{"compound": "gaseous CuCl", "system": "name: copper monochloride", "method": "B2GP-PLYP-D3(BJ)//ωB97X-D3(BJ)", "IP_vert [eV]": 10.12}